## substitutional Nb replacing one Si atom at a depth of 0.3 Å beneath the Si-terminated C49-TiSi₂(021) surface, b the longest axis and a the shortest
BEEF-vdW on rescaled rev-vdW-DF2 geometries results
remark: the same calculation in rev-vdW-DF2 missed its lab check on pure metals; the real surface would probably be partly covered by its own adatoms
substitution energy E_sub (Nb on the Si site, elemental solid reference states): 1.39 eV
ΔE_seg (this site minus the equivalent site at 5.1 Å depth): -0.72 eV

## single magnesium atom in place of Si in the top plane of the Mo/Si-terminated tetragonal MoSi₂ (110) surface
BEEF-vdW on rescaled rev-vdW-DF2 geometries results
remark: the same calculation in rev-vdW-DF2 missed its lab check on pure metals
substitution energy E_sub (Mg on the Si site, elemental solid reference states): 0.16 eV
ΔE_seg (this site minus the equivalent site at 4.5 Å depth): -1.37 eV

## TiN(100) surface with one Ti atom 4.2 Å below it replaced by Sb
rev-vdW-DF2 results
remark: this method missed its lab check on pure metals
substitution energy of Sb for Ti (Sb referenced to gas-phase SbH₃ minus 3/2 H₂, Ti to solid Ti): 6.74 eV